{"formula": "(101)-oriented alpha-cristobalite SiO2 with 4.9 Q3 Si-OH surface sites per nm²", "case": "band of the antisymmetric N-C stretch of CH3 bonded to N (mixed with the rock of CH3 bonded to N; the lower in wavenumber of 2 such; one mode per cell) at the reacting site after the step O-H* + HfCp(NMe2)3 → O-Hf(NMe2)3* + CpH, 1.6 nm² per periodic cell", "xc": "r²SCAN+rVV10", "remark": "such values missed their lab check in r2SCAN+rVV10; the product may have lower forms", "ν̃_harm [cm⁻¹]": 1124}